Simulation summary

α-cristobalite SiO2(101) surface with 4.9 single silanol groups per nm², O atom (in C5H5MgO3; bonded to 2 O) of the adsorbed product of the step O-Mg(C5H5)* + O3 → O-Mg(C5H5O3)* (earlier: MgCp2 binds at O-H and loses Cp as CpH), surface concentration Γ = 0.61 nm⁻² by r2SCAN ΔSCF on r2SCAN+rVV10 geometries (remark: its lab check passed, but had no case like this; the product may have lower forms) → initial-state part of BE(O 1s) − BE(substrate O 1s) 2.21 eV